When Bi2Pd (I4/mmm) is calculated with r2SCAN-L, the electronic density of states near the Fermi level (within about 0.2 eV) is 0.450 states/eV per atom and the Fermi-surface average of vF is 8.014 10⁵ m/s.

When RuCu₂Ag (F4̄3m) is calculated with PET-OMat-S (machine-learned potential), the lowest zone-center optical phonon frequency (negative if imaginary) is 138.3 cm^-1.

We ran DFT (LDA) on Fe₂CrCSn (P4/mmm) (uniaxial strain ∥ [001]: -1.5%) (remark: doubtful: the cells may be in different spin or electronic states, so their differences needn't come from the stated change) and found that its electronic density of states near the Fermi level (within about 0.2 eV) is 0.753 states/eV per atom, its spin polarization around the Fermi energy is -46.02 % and its highest spin magnetic moment among all atomic sites is 1.773 μ_B.

When HfSnO4 (Cmmm) (+0.5% biaxial strain in the (001) plane) is calculated with SevenNet-0 (machine-learned potential), the ΔE vs. the undeformed cell is 0.584 meV/atom and the average of the two in-plane principal stresses (tension taken as positive) is 1.463 GPa.

When Sr₂Pt₂GaGe (P4mm) is calculated with DFT-PBEsol, the lowest zone-center optical phonon frequency (negative if imaginary) is 23.68 cm^-1.

We ran DFT-PBEsol on Ti₂GaSn (I4̄m2) and found that its ρ × λ (directional average) is 14.31 10⁻¹⁶ Ω m², its ρλ perpendicular to the c-axis is 13.96 10⁻¹⁶ Ω m², its ρλ along the c-axis is 15.08 10⁻¹⁶ Ω m², its polycrystalline Poisson's ratio ν (Hill average) is 0.262, its vL (polycrystal) is 5.533 km s⁻¹ and its polycrystalline shear wave velocity is 3.144 km s⁻¹.

When Ti2CuAl3 (R-3m) (+0.75% biaxial strain in the (11-20) plane) is calculated with EAM (force field) (remark: doubtful: it relaxed to a cell whose proportions differ from the given one's by over 8%), the ΔE vs. the undeformed cell is 0.469 meV/atom and the average of the two in-plane principal stresses (tension taken as positive) is 0.621 GPa.

We ran GW (G0W0 from HSE06) on GaAsSiTe (P3m1) and found that its computed direct band gap is 1.134 eV.

We ran DFT (LDA) on In₃GaP₃Bi (Pmm2) (remark: doubtful: it includes the strain energy of another functional's geometry) and found that its formation energy per atom is -0.11 eV atom⁻¹.

We ran DFT (r2SCAN) on RhPt₂Cu (Pmmm) (fixed CoPt₂Cu cell) (remark: without LO-TO splitting) and found that its highest Γ-point phonon frequency is 246 cm^-1.

We ran DD-r2SCANH on ordered Sc₀.₅Al₀.₅N (P4/mmm) (biaxially strained by +1.2% in the (001) plane) and found that its computed band gap Eg is 1.87 eV.

We ran DFT-PBEsol on stannic oxide (C2/m) and found that its computed band gap Eg is 1.31 eV. As measured, SnO2 (P42/mnm) has a band gap of 3.5 eV (n-type electrode).

When RbPbIrH₆ (P3m1) is calculated with DFT (r2SCAN), the lowest zone-center optical phonon frequency (negative if imaginary) is 57.55 cm^-1, the ⟨ε∞⟩ is 4.683, the n∞ (orientational average) is 2.164 and the Δn (ne − no) is -0.500.

We ran DFT-PBEsol on ordered MgS₀.₄Te₀.₆ (I4̄m2) (remark: doubtful) and found that its directionally averaged hole effective mass (harmonic mean) is 0.529 m0.

When KNaTiF₆ (P312) is calculated with WC, the mean atomic volume is 16.9 Å^3/atom.

When Sc3Cu2Sn3 (P-62m) is calculated with DFT-PBEsol, the mean atomic volume is 19.4 Å^3/atom.